DFT results

When a surface Zr atom (bonded to 2 H and 6 O; 1.7 Å below the adsorbate-free surface's top heavy atom) beside intact adsorbed SiH3(NiPr2) on hydroxylated monoclinic ZrO2(-111), with 4.5 bridging OH per nm² (coverage 0.75 per nm²) is calculated with r2SCAN ΔSCF on r2SCAN+rVV10 geometries (remark: its lab check passed, but had no case like this; its calibration, in a metal, may not carry over; a bond of the surface opens; less sure for a transition metal in a compound), the binding energy E$_b$ of the zirconium 3d5/2 level with respect to the vacuum level of the surface without adsorbates (calibrated to one measured line) is 185.63 eV.